Simulation summary

## Ni1 O5 Zr2 (Cmcm)
r2SCAN+U results
cell volume per atom: 13.4 A^3/atom

## Al4 Pd1 Pt6 Y1 (I-4m2)
r2SCAN results
computed band gap Eg: 0.00 eV